{"formula": "CuInGeSe4", "sg": "I-4", "xc": "r²SCAN", "atomic volume [Å³/atom]": 25}
{"formula": "Ca7GaIr16O48", "sg": "Cm", "xc": "r²SCAN", "atomic volume [Å³/atom]": 13}